crystal  symmetry  method  high-frequency dielectric constant ε∞  n  refractive index anisotropy (Δn)  reflectance in the transparent region below the gap  electronic polarizability αe [Å³ per formula unit]
CaBi2SnO6  R3  HSE06  4.77  2.18  0.051  0.138  19.7